Computed values

1. metal-insulator-metal stack (amorphous HfO2, TiN(001) electrodes, O excess of 5.2 atoms/nm²), Ti atom (bonded to 5 N at 2.00 to 2.13 Å and 1 F at 2.17 Å; bonded to the added F; 4.1 Å into the electrode from the electrode's outer plane) at interstitial F (2.3 Å into the electrode from the electrode's outer plane) in a stack: PBEsol ΔSCF on r2SCAN geometries (remark: atoms' shifts narrowly missed their lab check; one small model of the interface; the stack has a lower, rebuilt form; includes a wider rearrangement of the stack; atoms move off their sites; a lower structure may be missing) core-level Ti 2p3/2 binding energy (from the Fermi level, calibrated to one measured line) 455.41 eV, core-level Ti 2p binding-energy shift (relative to the mean line inside the electrode without the defect) -0.10 eV, initial-state part of the Ti 2p shift (relative to the mean line inside the electrode without the defect) -0.06 eV, final-state (screening) part of the Ti 2p shift (relative to the mean line inside the electrode without the defect) -0.04 eV
2. bare C54-phase TiSi2(001), surface Ti atom (bonded to 8 Si, and to 2 C of the adsorbate; level with the adsorbate-free surface's top heavy atom) beside intact adsorbed thiophene, at a coverage of 0.64/nm²: PBEsol ΔSCF on r2SCAN+rVV10 geometries (remark: its lab check passed, but had no case like this; the thin slab distorts; the surface is metastable, as it has a lower form; its calibration, in a metal, may not carry over) core-level Ti 2p3/2 binding energy (from the Fermi level, calibrated to one measured line) 453.78 eV
3. bare TiN (100) substrate, surface Ti atom (bonded to 5 N, and to O of the adsorbate; 0.1 Å below the adsorbate-free surface's top heavy atom) beside intact adsorbed AlMe2(OiPr), at a coverage of 0.86/nm²: RPBE ΔSCF on r2SCAN+rVV10 geometries (remark: its lab check passed, but had no case like this; its calibration, in a metal, may not carry over) core-level Ti 2p3/2 binding energy (from the Fermi level, calibrated to one measured line) 454.92 eV